Calculated properties

Formula; Symmetry; System; Functional; Remark; Result
orthorhombic Fe5 Ge1; Cmmm, No. 65; -; r2SCAN; -; "lattice constant a 3.951 Å; lattice constant b 11.75 Å; lattice constant c 3.133 Å; density 8.036 g/cm³; mean distance to the nearest neighbour 2.496 Å"
tetragonal Ge1 O8 Zr3; I-42m, No. 121; [001]–[110] shear strain: +1.5%; HSE06; -; calculated smallest direct gap 5.924 eV
trigonal K6 O2 Se1; P-31m, No. 162; -; r2SCAN; -; volume 32.0 Å³/atom
LiNbO3-type zinc metastannate; -; +1% biaxial strain parallel to (11-20); PBEsol; -; "energy relative to the unstrained cell 1.961 meV/atom; mean in-plane stress, positive in tension 2.751 GPa"
orthorhombic Cd1 Cu2 S2 Sn1 Te2; Fmm2, No. 42; -; LDA; -; calculated band gap 0.00 eV
BaCN2; R-3m; -1% biaxial strain in the (0001) plane; SCAN+rVV10; -; "energy relative to the unstrained cell 1.127 meV/atom; mean in-plane stress, positive in tension -0.721 GPa"
orthorhombic Ba1 Cu3 O4; Cmmm, No. 65; uniaxial strain ∥ [001]: +3%; PBEsol; -; "density of states within about 0.2 eV of the Fermi level 0.331 states/eV per atom; spin polarisation near the Fermi level 1.72 %; largest spin moment on one atom 0.187 μB; energy relative to the unstrained cell 2.338 meV/atom; uniaxial stress, positive in tension 1.722 GPa"
orthorhombic C2 Hf1 Sc2; Immm, No. 71; -; PBEsol; -; "density of states within about 0.2 eV of the Fermi level 0.432 states/eV per atom; shear modulus (Hill average) 100.7 GPa; Young's modulus (Hill average) 243.7 GPa; Poisson's ratio (Hill average) 0.210; longitudinal speed of sound in a polycrystal 6.494 km/s; transverse speed of sound in a polycrystal 3.935 km/s"
trigonal Ti1 W5; P-3m1, No. 164; -; LAK; -; volume 16.4 Å³/atom
cubic Ba2 Lu1 O6 V1; Fm-3m, No. 225; -; r2SCAN; -; volume 13.8 Å³/atom
AgInTe2O8; C2/m; -; mBEEF; -; energy of formation -1.06 eV/atom
cubic C4 Hf3 Zr1; Pm-3m, No. 221; -; PET-OMAD-S (machine-learned potential); -; energy of formation -0.99 eV/atom
rhombohedral C1 Nb1 Ti1; R-3m, No. 166; -; PBEsol; -; "density of states within about 0.2 eV of the Fermi level 0.650 states/eV per atom; Drude plasma energy (mean over directions) 3.542 eV; Drude plasma energy (in the basal plane) 3.811 eV; Drude plasma energy (along c) 2.933 eV; resistivity times mean free path, ρλ (mean over directions) 13.95 10⁻¹⁶ Ω m²; resistivity times mean free path, ρλ (in the basal plane) 12.31 10⁻¹⁶ Ω m²"
rhombohedral C5 Mo2 Si3; R3m, No. 160; -; r2SCAN; -; volume 11.3 Å³/atom
InAs; P63/mmc; -; rSCAN; -; density of states within about 0.4 eV of the Fermi level 0.387 states/eV per atom
orthorhombic Cs1 P1 S1 Se2; Immm, No. 71; uniaxial strain ∥ [100]: +1.6%; HSE06; -; lowest optical phonon at the zone centre (negative if imaginary) 28.98 cm⁻¹
tetragonal Ba1 Fe2 Se4; I4/m, No. 87; -; PBEsol; not the ground state; net moment 0.19 μB/atom
TaCo2Al; Fm-3m; -; SevenNet-0 (machine-learned potential); -; volume 13.2 Å³/atom
trigonal Al2 As1 In1 P2; P3m1, No. 156; -; PET-MAD-S 1.6+D3(BJ) (machine-learned potential); -; energy of formation -0.55 eV/atom
orthorhombic La3 Sb4 Y1; Cmmm, No. 65; -; r2SCAN; -; volume 34.0 Å³/atom
trigonal Li1 S1 Sc1 Se1; P3m1, No. 156; -; PBEsol; -; bulk modulus 51 GPa
CsRbK2OI2; I4mm; -; PBEsol; -; "shear modulus (Hill average) 5.78 GPa; Young's modulus (Hill average) 15.11 GPa; elastic constant C11 28.14 GPa; elastic constant C12 10.49 GPa; elastic constant C13 5.04 GPa"
tetragonal S1 Se2 Te1 Zn4; I-42m, No. 121; -; Stillinger-Weber (force field); -; bulk modulus 76 GPa
rhombohedral Rb1 Rh1 Te2; R-3m, No. 166; -; LDA; -; hole mass (harmonic mean over directions) 0.567 m_e